[r²SCAN ΔSCF on r²SCAN+rVV10 geometries] hydroxylated (-111) surface of monoclinic HfO2 (2.3 terminal OH/nm², 2.3 bridging OH/nm², 2.3 H2O/nm²), C atom (in C2H6Al; bonded to 3 H and Al; C-Al 1.96 Å) of the adsorbed product of the step O-H* + AlMe3 → O-AlMe2* + CH4, coverage 0.76 per nm² (remark: not checked against measurements; the product may have lower forms): C 1s XPS chemical shift vs. gas-phase Al(CH3)3 (its C bonded to 3 H and Al) = -1.41 eV, C 1s core-level shift in the initial-state approximation, referenced to C bonded to 3 H and Al in gaseous Al(CH3)3 = -0.60 eV, final-state part of the C 1s binding-energy shift vs. C bonded to 3 H and Al in gas-phase TMA = -0.81 eV
[HSE06 ΔSCF on r²SCAN+rVV10 geometries] α-cristobalite SiO2(101) surface with 4.9 single silanol groups per nm², C atom (in a molecule with no bond to the surface; bonded to H, 2 C and Mo; one of 12 alike) of intact adsorbed Mo(C6H6)2, coverage 0.61 per nm² (remark: not checked against measurements): core-level C 1s binding-energy shift (relative to C bonded to H, 2 C and Mo in gaseous Mo(C6H6)2) = 0.09 eV